Simulation summary

Cd$_3$SnSTe$_3$ in P3m1, no. 156, ε$_{biax}$ = -0.8% in the (11$\bar{2}$0) plane; MS0; strain energy 0.656 meV/atom; mean in-plane stress σ$_∥$ (positive = tensile) -0.432 GPa